Task: estimate the HISS result for V_O + S near the interface of a-HfO$_2$ on a-In$_3$GaZn$_2$O$_8$ (within non-crystalline In$_3$GaZn$_2$O$_8$, 0.5 Å from interface no. 1) (remark: one site in one model; a metastable level in HSE06; the glass itself may hold the carrier; includes a wider rearrangement of the stack; the same calculation in HSE06 missed its lab check).
Answer: transition level above valence band of amorphous In3GaZn2O8 (+3/+2) 0.73 eV

Task: estimate the scalar-relativistic r2SCAN result for a two-atom system of uncharged O and Re in free space (lowest electronic state found, head-on collision, vs. center-of-mass energy) (remark: not checked against measurements).
Answer: distance of closest approach (at 300 eV) 0.677 Å, distance of closest approach (at 1000 eV) 0.4799 Å and distance of closest approach (at 3000 eV) 0.3263 Å

Task: estimate the DFT (r2SCAN) result for a Ga atom (bonded to 5 O; 3.80 Å from the defect) at interstitial H (charge -1; as H on metal; nearest metals In at 1.8 Å, Ga at 2.1 Å, In at 2.3 Å, Ga at 3.3 Å and In at 3.4 Å) in amorphous In-Ga oxide (In:Ga = 1:1) (remark: such values missed their lab check; a learned potential made the glass; usually not the lowest form at this charge).
Answer: quadrupole coupling C_Q of ⁷¹Ga 11.2 MHz and field-gradient asymmetry η 0.58

Task: estimate the DFT (r2SCAN) result for S at the Σ3 (112)[1-10] symmetric tilt grain boundary in bcc Mo (one solute atom per 0.73 nm²) (remark: only its sign was checked against measurements).
Answer: Rice-Wang change in the work of separation per solute atom (negative if embrittling) (solute at its most stable site on either fracture surface) -3.71 eV and change in the work of separation per area (solute at its most stable site on either fracture surface) -0.81 J/m²

Task: estimate the hybrid DFT (HSE06) result for the B$_\text{C}$–H$_\text{i}$ complex in 4H-SiC (space group No. 186) (4H polytype, charge -1, spin 1/2, on the quasi-cubic site of C, about Cs symmetry, nucleus: Si with 1 H at 1.70 Å, 3 C at 1.87 to 1.89 Å and 1 B at 1.99 Å, 1.7 Å from the atom with the most spin) (remark: this charge is never the stable one; rough, as it's sensitive to the k-mesh; the isotropic part lacks core polarization).
Answer: principal ²⁹Si hyperfine value (smallest in size) -124 MHz, principal ²⁹Si hyperfine value (middle in size) -127 MHz and principal ²⁹Si hyperfine value (largest in size) -137 MHz

Task: estimate the RPBE//r2SCAN+rVV10 result for the reaction O-H* + HfCp2Cl2 → O-Hf(C5H5)2Cl* + HCl (HfCp2Cl2 = dichlorobis(cyclopentadienyl)hafnium) on TiN(111), with a full layer of O in the places of the next N, and H on one O in three (0.93 nm² cell) (remark: not checked against measurements).
Answer: reaction energy (from the separated reactants to the adsorbed products) 2.09 eV, reaction energy (from the separated reactants to the separated products) 2.02 eV and desorption energy of the gaseous product -0.07 eV

Q: What does CCSD(T)//ωB97X-D3(BJ) give for the gas-phase dissociative ionization e⁻ + GeMe(NH2)3 → Ge(NH2)3⁺ + CH3 + 2 e⁻ (remark: not checked against measurements)?
A: The thermochemical threshold energy at 0 K is 9.41 eV.

Task: estimate the DFT (r2SCAN) result for Cu replacing Mo at a stacking fault with (110) fault plane in MoSi$_2$ (space group No. 139) (R = 1/4[1$\bar{1}$1]) (remark: not checked against measurements).
Answer: segregation energy (on the site nearest the fault plane, negative if bound) 0.683 eV and segregation energy (on the lowest site near the fault, negative if bound) -0.183 eV

Q: What does HSE06-D3(BJ)//r2SCAN+rVV10 give for the ligand transfer F* + AlCl(CH3)2 → Cl* + AlF(CH3)2, which hands Cl to a top Al atom (originally bonded to 3 O and 3 F; already with 2 Cl in place of as many F) on (0001) surface of fluorinated α-Al$_2$O$_3$, 15.3 F atoms/nm² (A = 1.37 nm² per surface cell) (remark: r2SCAN+rVV10 missed its lab check on barriers; a lower path may exist; a surface atom is also pulled from its site)?
A: The activation barrier (from the adsorbed state) is 1.62 eV, the transition-state energy (relative to the separated reactants) is 1.10 eV and the reverse barrier (from an intermediate) is 1.30 eV.

Q: What does r2SCAN+rVV10 give for bare HfO$_2$(001) (monoclinic, rearranged, 11.4 HF adsorbed per nm²) (A = 1.05 nm² per surface cell) (remark: a rebuilt layer, which a real surface needn't reach; from a provisional projection)?
A: The mean ICOHP of the intact back bonds to O before the modification (surface Hf bonded to 2 F of the added atoms) is -4.99 eV and the mean ICOHP of the intact back bonds to O after the modification (surface Hf bonded to 2 F of the added atoms) is -4.07 eV.

Task: estimate the ωB97M-V//ωB97X-D3(BJ) (ωB97X-V for some structures) result for the exchange reaction WF$_6$(g) + AlI$_3$(g) → WF$_5$I(g) + AlFI$_2$(g).
Answer: Eckart tunneling factor at the highest transition state (100 °C) 1, Eckart tunneling factor at the highest transition state (200 °C) 1, Eckart tunneling factor at the highest transition state (300 °C) 1 and Eckart tunneling factor at the highest transition state (400 °C) 1

Task: estimate the a collision-limit estimate on ωB97M(2)//PBE0-D3(BJ) result for the gas-phase reaction AlMeCl2(AsH3) → AlMeCl2 + AsH3 (remark: not checked against measurements).
Answer: log10 of an upper bound on the high-pressure rate constant in s⁻¹ (200 °C) 11.9 and log10 of an upper bound on the high-pressure rate constant in s⁻¹ (300 °C) 12.7

Task: estimate the rev-vdW-DF2 result for the band of the torsion of OH bonded to Si (the 3rd highest in wavenumber of 3 such; one mode per cell) at the reacting site after the step O-H* + SiMe2(NMe2)2 → O-SiMe(NMe2)2* + CH4 on hydroxylated (101) face of α-cristobalite SiO$_2$ with 4.9 OH nm⁻² present as single silanols (A$_{cell}$ = 1.6 nm²) (remark: such values missed their lab check in r2SCAN+rVV10; the product may have lower forms; less sure, as it couples to atoms that were held).
Answer: harmonic wavenumber 617 cm-1

Q: What does LC-ωPBE-D3(BJ)/SMD//B3LYP-D4 give for the Si(OH)F-Si + F⁻ reaction in water (Si–Si cleavage, (100)-like edge of the H-capped Si10 cage) (explicit solvation by 3 further H2O, 1 mol dm⁻³ etchant, by an associative mechanism) (remark: this method missed its lab check)?
A: The Gibbs energy barrier at 25 °C (largest rise from the reactants or any minimum reached first) is 51.4 kJ/mol and the log10 of the Eyring rate per bond in s⁻¹ (25 °C, 1 mol/L of etchant) is 3.8.

Task: estimate the rev-vdW-DF2 result for Ti(CH$_3$NCH$_2$) adsorbed on Al-terminated γ-TiAl(110).
Answer: net Bader charge on the adsorbate -0.59 e, work function change on adsorption (one adsorbate per 1.37 nm²) -0.48 eV and highest harmonic wavenumber of the adsorbate 2989 cm-1

Task: estimate the PBEsol on HSE06 geometries result for Sb on Si's site next to Zn on Si's site in diamond cubic Si (space group Fd-3m) (charge 0, spin 1/2, about Cs symmetry, nucleus: Si with 1 Zn at 2.32 Å and 3 Si at 2.33 to 2.34 Å, 4.01 Å from the atom with the most spin) (remark: probably depends on the cell's size).
Answer: net spin on the atom (in its Voronoi cell) 0.009 electrons